DFT results

rev-vdW-DF2 gives the reaction Ru(PhEt)(chd)* → Ru(cyclo[C(CH2CH2)CHCHCHCHCH])(chd)* + H* on Ru(10-15) precovered with 5.9 O per nm² (1.69 nm² cell, PhEt: ethylbenzene, chd: 1,3-cyclohexadiene) (remark: this method missed its lab check on clean surfaces' barriers; the layer rearranges into a higher form than its reference, and a lower one may exist; the search may have missed a lower arrangement of the layer; the clean surface was searched harder than the layer) a ΔΔE_TS (covered − clean, each vs. gas phase) of 2.37 eV.
HSE06+D3(BJ) gives an S vacancy with added F near the interface of amorphous HfO2 on monolayer WS2 (1.5 Å into the monolayer WS2 from interface 1) (remark: one site in one model; not checked against measurements) a ΔE_rxn for passivation against F₂ molecules at a mid-gap E_F of monolayer WS₂ (negative exothermic) of -3.38 eV and a passivation reaction energy (negative if exothermic) from HF, releasing 1/2 H2 (Fermi level at mid-gap of monolayer WS2) of -0.48 eV.
TASK on r2SCAN+rVV10 geometries gives 2H-MoSe2 (P63/mmc) with S on 1% of the Se sites (3.2×10²⁰ cm⁻³) (bulk layered crystal, periodic array of neutral dopants, at the undoped r2SCAN+rVV10 lattice, no spin-orbit coupling) (remark: not checked against measurements) a shift of the valence band maximum on doping, referenced to the host atomic cores of 0.004 eV, a fraction of spectral weight preserved at the valence band edge of 100 %, a S share of the VB edge of 0.3 %, a doping-induced conduction band edge shift (aligned at the host cores) of 0.005 eV, a conduction-band-edge spectral weight after doping of 100 % and a percentage contribution of sulfur to the conduction band minimum (CBM) of 0.2 %.
r2SCAN+rVV10 gives OH on amorphous Si₃N₄ bearing F and NH at 4.3 and 4.3 per nm², respectively (0.86 intact molecules per nm²) (remark: one small patch, and a learned potential made the glass; the surface is metastable, as it has a lower form; a bond of the surface opens) a surface deformation energy of 3.31 eV, an adsorbate strain energy (distortion/interaction analysis) of 0.01 eV, an interaction energy of the deformed adsorbate and surface of -6.41 eV, a nonlocal vdW term of the adsorption energy of -0.04 eV, a ΔE_ZPE on adsorption of 0.15 eV and a highest adsorbate harmonic frequency of 3859 cm^-1.
B3LYP-D4/C-PCM predicts that H₂O₂-mediated Nb–O bond scission in the Nb₂O₅ model cluster NbO(OH)₂-ONbO(OH)₂ in water without cleavage of the etchant's O–O bond (3 added explicit waters, c(etchant) = 1 mol/L, via initial addition of the new group to the metal) (remark: this method missed its lab check; another path, with a much lower barrier, may be taken instead; rough, as its top isn't a saddle; the metal has fewer neighbors than in many solids, so may react far more easily than its film; the metal may hold too few waters; ωB97M-V's barriers on metals are below measured ones; forms with a further bridge, which can be much lower, were left out) has a Gibbs free energy at 25 °C of the upper point relative to the lower point (points taken from the ωB97M-V barrier) of 32.8 kJ/mol.
rev-vdW-DF2 gives the band of the O-H stretch of hydrogen-bonded OH bonded to Si (the higher in wavenumber of 2 such; one mode per cell) at the reacting site before the step Ge-O-H* + Hf(NMe2)4 → Ge-O-Hf(NMe2)3* + HNMe2 (earlier: GeCl4 binds at O-H and loses Cl as HCl, then H2O replaces the grafted group's Cl with OH, releasing HCl (three times)) on Q³ α-cristobalite SiO₂(101) surface (4.9 SiOH nm⁻²) (simulation cell of 1.6 nm²) (remark: such values missed their lab check in r2SCAN+rVV10) an ω_harm of 3468 cm^-1.
PBEsol with a finer k-mesh on r2SCAN+rVV10 geometries gives (001)-oriented polar orthorhombic HfO₂ (space group Pca2_1) between short-circuited titanium-terminated TiN(111) electrodes (8 cation planes thick, rock-salt TiN strained to fit the film, abrupt single-domain model, polarization counted from cubic fluorite, with 1/2 O removed for each outermost cation at its top interface) (remark: not checked against measurements) an energy difference between the two polarisation directions (upward minus downward) of -0.12 J m-2.
harmonic transition-state theory on rev-vdW-DF2 predicts that CCHCHCHCCHCHC* → CHCHCCHCHCHC* + C* on Pt(111) (remark: this method missed its lab check on barriers) has a log₁₀ of the forward rate constant k_f (s⁻¹) at 200 °C of -1.6, a log₁₀ of the forward rate constant k_f (s⁻¹) at 300 °C of 0.9, a log₁₀ of the forward rate constant k_f (s⁻¹) at 400 °C of 2.6 and a log10 k_b (s⁻¹ per site, unit coverages) at 300 °C of 0.1.
r2SCAN+rVV10 predicts that the reaction N-H* + SiH2(NEt2)2 → N-SiH2(NEt2)* + HNEt2 (first ligand exchange) on NH₂- and H-passivated Si(100)-2×1 with one of each per dimer, lined up on opposite sides of the dimer row (simulation cell of area 1.18 nm²) (remark: not checked against measurements) has an adsorption energy prior to reaction (negative values indicate binding) of -0.68 eV, a reaction energy from separated reactants to separated products of 0.22 eV and an E_rxn at the preferred site among those considered (non-interacting reactants to non-interacting products) of -0.52 eV.
HSE06 ΔSCF on r2SCAN geometries predicts that the Na_Mg–B_Mg complex in magnesium monoxide (MgO) (charge 0, atom: O with 1 B at 1.40 Å, 3 Mg at 2.14 to 2.25 Å and 1 Na at 2.24 Å, 1.4 Å from the defect) (remark: such values missed their lab check) has an O 1s core-level shift relative to the perfect crystal of 1.64 eV.
BEEF-vdW on rev-vdW-DF2 geometries gives an ordered monolayer of C6H6O (R-OH → RO* + H*, R = phenyl, H* on a surface anion) on bare tetragonal SrTiO3(001), TiO2-ended (3.3 molecules per nm², 1 per cell) (remark: this kind of calculation missed its lab check; such changes were mostly too negative) a work function change upon coating (vacuum level shift, no band bending) of -0.24 eV.
HSE06 predicts that the V_Si–Ti_Hf complex in zircon-type hafnium(IV) silicate (charge -3, spin 1/2, about Cs symmetry, nucleus: Hf with 8 O at 1.92 to 2.36 Å, 4.5 Å from the atom with the most spin) (remark: the isotropic part lacks core polarization) has an A_iso(¹⁷⁷Hf) of 4.72 MHz and a ¹⁷⁷Hf anisotropic hyperfine parameter b (A∥ = a + 2b) of 0.55 MHz.
PBEsol gives rock salt AlN with Ga on 8.33% of the cation sites and La on 8.33% of the cation sites (stress-free, one quasi-random Al40Ga4La4N48 cell) (remark: not checked against measurements) an a-axis lattice parameter of 4.210 Å.
LAK on r2SCAN geometries gives a Ga atom (neighbours O at 1.82, 1.85 and 1.86 Å; H at 1.63 Å; nearest metal Ga at 3.10 Å; 1.63 Å from the defect) at an O vacancy holding two H (charge 0; as two H on metals; the missing O was bonded to 2 In and 2 Ga; nearest metals Ga at 2.0 Å, Ga at 2.0 Å, In at 2.6 Å, In at 2.6 Å and Ga at 3.5 Å) in amorphous In-Ga mixed oxide with a molar In-to-Ga ratio of 2:1 (remark: such values missed their lab check; a learned potential made the glass) a ⁷¹Ga quadrupole coupling C_Q (eQV_zz/h) of 12.6 MHz and a quadrupole asymmetry parameter η of 0.56.
HSE06 on r2SCAN geometries gives an O atom (of a hydroxyl; neighbours Zn at 2.00 Å (which has 3 O), In at 2.08 Å (6 O); H at 0.967 Å; 0.97 Å from the defect) at interstitial H (charge -1; as a hydroxyl; nearest metals Zn at 2.5 Å, In at 2.5 Å, Zn at 2.5 Å, In at 2.6 Å and Zn at 2.6 Å) in a-InGaZnO₄ cooled at a rate of 3 × 10¹² K/s (remark: such values missed their lab check; a learned potential made the glass; it may ionize in a larger cell; metals trap two of the electrons, and in HSE06 such forms are almost never as stable as charge +1; includes a lasting rearrangement of the glass; the sign means little, as η is near 1) a ¹⁷O quadrupolar coupling constant C_Q of 6.67 MHz and a quadrupole asymmetry parameter η of 0.93.
HSE06 at r2SCAN's lattice gives the B_Si–B_C complex in 4H-carborundum in P6₃mc (4H polytype, charge -1, Cs symmetry, local vibrational mode: the only one, mainly a stretch of C-B, in a phonon gap) (remark: its lab check passed, but had no case like this) a harmonic vibrational wavenumber of 730 cm^-1.